{"formula": "a 3-atom Ni cluster on bare TiN(100)", "case": "unreacted with the surface", "xc": "r2SCAN+rVV10", "remark": "this method missed its lab check", "energy of the heaped or upright form less the flat-lying form [eV]": 0.32}
{"formula": "Cu 3-atom cluster on dimerized Ge(100)-(2×1) carrying a single H on every dimer atom", "case": "unreacted with the surface", "xc": "rev-vdW-DF2", "remark": "the same calculation in r2SCAN+rVV10 missed its lab check; rests on an intact structure that is metastable against reacting with the surface; the flat form isn't level", "energy of the heaped or upright form less the flat-lying form [eV]": 0.00}
{"formula": "supported Co_3 cluster on θ-TaN(0001) terminated by a complete NH layer at the next N positions", "case": "unreacted with the surface", "xc": "r2SCAN+rVV10", "remark": "this method missed its lab check; the program warned about an electronic state; the slab's magnetism may be an artefact; an idealized termination", "energy of the heaped or upright form less the flat-lying form [eV]": 0.82}
{"formula": "3-atom Au cluster on Ru(0001), with a full layer of H in fcc hollows", "case": "unreacted with the surface", "xc": "RPBE", "remark": "the same calculation in r2SCAN+rVV10 missed its lab check", "energy of the heaped or upright form less the flat-lying form [eV]": -0.52}
{"formula": "In 5-atom cluster on dimerized Si(100)-(2×1) carrying a single H on every dimer atom", "case": "unreacted with the surface", "xc": "r2SCAN+rVV10", "remark": "this method missed its lab check; a larger cell may hold a lower, longer shape; rests on an intact structure that is metastable against reacting with the surface; the flat form isn't level", "energy of the heaped or upright form less the flat-lying form [eV]": -0.07}
{"formula": "molybdenum cluster (n = 4) on a monolayer MoSe2 support", "case": "unreacted with the surface", "xc": "rev-vdW-DF2", "remark": "the same calculation in r2SCAN+rVV10 missed its lab check; rests on an intact structure that is metastable against reacting with the surface", "energy of the heaped or upright form less the flat-lying form [eV]": -0.62}
{"formula": "Cu_6 on clean β-Si3N4(0001)", "case": "unreacted with the surface", "xc": "GGA-PBEsol", "remark": "the same calculation in r2SCAN+rVV10 missed its lab check; the surface is metastable, as it has a lower form", "energy of the heaped or upright form less the flat-lying form [eV]": 0.11}
{"formula": "Co3 cluster on a (101)-oriented α-cristobalite SiO2 substrate with an areal density of 4.9 Si-CH3/nm²", "case": "unreacted with the surface", "xc": "r2SCAN+rVV10", "remark": "this method missed its lab check; an atom lies within the surface; rests on an intact structure that is metastable against reacting with the surface; the flat form isn't level", "energy of the heaped or upright form less the flat-lying form [eV]": -0.13}
{"formula": "cluster of 5 Ni atoms on Cu(100)", "case": "unreacted with the surface", "xc": "r2SCAN+rVV10", "remark": "this method missed its lab check", "energy of the heaped or upright form less the flat-lying form [eV]": 0.03}
{"formula": "ruthenium cluster (n = 3) on a bare AlN(10-10) substrate", "case": "unreacted with the surface", "xc": "rev-vdW-DF2", "remark": "the same calculation in r2SCAN+rVV10 missed its lab check; the flat form isn't level", "energy of the heaped or upright form less the flat-lying form [eV]": 0.61}
{"formula": "cluster of 3 molybdenum atoms on the (0001) face of α-Al2O3 fluorinated with 15.3 bridging fluorine atoms per square nanometer", "case": "unreacted with the surface", "xc": "r2SCAN+rVV10", "remark": "this method missed its lab check; the flat form isn't level", "energy of the heaped or upright form less the flat-lying form [eV]": -0.02}
{"formula": "a 2-atom Ag cluster on bare TaC(100)", "case": "unreacted with the surface", "xc": "RPBE", "remark": "the same calculation in r2SCAN+rVV10 missed its lab check", "energy of the heaped or upright form less the flat-lying form [eV]": 0.20}
{"formula": "Sb_5/W2N(001), tetragonal β-Mo2N prototype, unterminated", "case": "unreacted with the surface", "xc": "GGA-PBEsol", "remark": "the same calculation in r2SCAN+rVV10 missed its lab check; the surface is metastable, as it has a lower form", "energy of the heaped or upright form less the flat-lying form [eV]": 4.02}
{"formula": "Ni_3 on graphene", "case": "unreacted with the surface", "xc": "rev-vdW-DF2", "remark": "the same calculation in r2SCAN+rVV10 missed its lab check", "energy of the heaped or upright form less the flat-lying form [eV]": -0.42}
{"formula": "cluster of 4 Co atoms on Pt(111)", "case": "unreacted with the surface", "xc": "r2SCAN+rVV10", "remark": "this method missed its lab check", "energy of the heaped or upright form less the flat-lying form [eV]": 0.96}
{"formula": "supported Pt4 cluster on the bare (10-10) facet of ZnO in the wurtzite (B4) structure", "case": "unreacted with the surface", "xc": "rev-vdW-DF2", "remark": "the same calculation in r2SCAN+rVV10 missed its lab check; rests on an intact structure that is metastable against reacting with the surface; the flat form isn't level", "energy of the heaped or upright form less the flat-lying form [eV]": 0.05}
{"formula": "cluster of 5 Mn atoms on W(110)", "case": "unreacted with the surface", "xc": "GGA-PBEsol", "remark": "the same calculation in r2SCAN+rVV10 missed its lab check", "energy of the heaped or upright form less the flat-lying form [eV]": 1.17}
{"formula": "a 6-atom Rh cluster on Ir(111)", "case": "unreacted with the surface", "xc": "GGA-PBEsol", "remark": "the same calculation in r2SCAN+rVV10 missed its lab check; a larger cell may hold a lower, longer shape", "energy of the heaped or upright form less the flat-lying form [eV]": 1.29}
{"formula": "cluster of 2 Au atoms on Rh(111)", "case": "unreacted with the surface", "xc": "r2SCAN+rVV10", "remark": "this method missed its lab check; the slab's magnetism may be an artefact", "energy of the heaped or upright form less the flat-lying form [eV]": 1.72}
{"formula": "cluster of 4 W atoms on Mo(110)", "case": "unreacted with the surface", "xc": "RPBE", "remark": "the same calculation in r2SCAN+rVV10 missed its lab check", "energy of the heaped or upright form less the flat-lying form [eV]": 2.02}
{"formula": "Mo_2 cluster on a 1T-HfS2 monolayer", "case": "unreacted with the surface", "xc": "r2SCAN+rVV10", "remark": "this method missed its lab check; rests on an intact structure that is metastable against reacting with the surface", "energy of the heaped or upright form less the flat-lying form [eV]": 0.41}
{"formula": "tungsten cluster (n = 6) on a monolayer MoS2 support", "case": "unreacted with the surface", "xc": "GGA-PBEsol", "remark": "the same calculation in r2SCAN+rVV10 missed its lab check; rests on an intact structure that is metastable against reacting with the surface", "energy of the heaped or upright form less the flat-lying form [eV]": -3.60}
{"formula": "cluster of 6 Pd atoms on Ta(110)", "case": "unreacted with the surface", "xc": "RPBE", "remark": "the same calculation in r2SCAN+rVV10 missed its lab check", "energy of the heaped or upright form less the flat-lying form [eV]": 2.06}
{"formula": "a 6-atom Ag cluster on bare monoclinic HfO2(-111)", "case": "unreacted with the surface", "xc": "GGA-PBEsol", "remark": "the same calculation in r2SCAN+rVV10 missed its lab check; the flat form isn't level", "energy of the heaped or upright form less the flat-lying form [eV]": -0.04}
{"formula": "6-atom iridium cluster on the bare (110) surface of rutile TiO2", "case": "unreacted with the surface", "xc": "HSE06+D3(BJ)//r2SCAN+rVV10", "remark": "the same calculation in r2SCAN+rVV10 missed its lab check; the program warned about an electronic state; depends on the slab's thickness", "energy of the heaped or upright form less the flat-lying form [eV]": -0.64}
{"formula": "zinc cluster (n = 4) on a monolayer WSe2 support", "case": "unreacted with the surface", "xc": "GGA-PBEsol", "remark": "the same calculation in r2SCAN+rVV10 missed its lab check", "energy of the heaped or upright form less the flat-lying form [eV]": -0.22}
{"formula": "cobalt cluster (n = 4) on a bare NiAl(110) substrate", "case": "unreacted with the surface", "xc": "RPBE", "remark": "the same calculation in r2SCAN+rVV10 missed its lab check", "energy of the heaped or upright form less the flat-lying form [eV]": 0.49}
{"formula": "cobalt cluster (n = 2) on a monolayer WS2 support", "case": "unreacted with the surface", "xc": "GGA-PBEsol", "remark": "the same calculation in r2SCAN+rVV10 missed its lab check; rests on an intact structure that is metastable against reacting with the surface", "energy of the heaped or upright form less the flat-lying form [eV]": 1.34}
{"formula": "a 3-atom Rh cluster on monolayer 1T-PtSe2", "case": "unreacted with the surface", "xc": "GGA-PBEsol", "remark": "the same calculation in r2SCAN+rVV10 missed its lab check; rests on an intact structure that is metastable against reacting with the surface; the flat form isn't level", "energy of the heaped or upright form less the flat-lying form [eV]": 0.35}
{"formula": "5-atom Ir cluster on the bare α-MoO3(010) surface", "case": "unreacted with the surface", "xc": "r2SCAN+rVV10", "remark": "this method missed its lab check; the flat form isn't level", "energy of the heaped or upright form less the flat-lying form [eV]": -0.79}
{"formula": "a 3-atom Cu cluster on bare TiC(100)", "case": "unreacted with the surface", "xc": "RPBE", "remark": "the same calculation in r2SCAN+rVV10 missed its lab check", "energy of the heaped or upright form less the flat-lying form [eV]": -0.02}
{"formula": "Pd4 cluster adsorbed on the bare WC(0001) surface with W termination", "case": "unreacted with the surface", "xc": "RPBE", "remark": "the same calculation in r2SCAN+rVV10 missed its lab check; a larger cell may hold a lower, longer shape", "energy of the heaped or upright form less the flat-lying form [eV]": 1.76}